DFT results

When HfCl4 adsorbed on GaAs(100)-(2×2), ending in As dimers with one H each (coverage 0.78 per nm², intact) is calculated with r²SCAN+rVV10, the shortest interfacial Hf-As bond, adsorbate Hf to substrate As is 2.95 Å and the largest change in Hf–Cl bond distance upon adsorption is 0.049 Å.